Computed values

Task: estimate the DFT (LDA) result for a free-standing 2D crystal of orthorhombic MoReS$_{4}$ (space group No. 51) (1 ML).
Answer: work function φ 4.76 eV

Task: estimate the DFT-PBEsol result for the (11$\bar{2}$0) surface of rhombohedral Mo$_{3}$Ru$_{3}$Co (space group No. 160) (4.0 Å thick).
Answer: work function φ 4.24 eV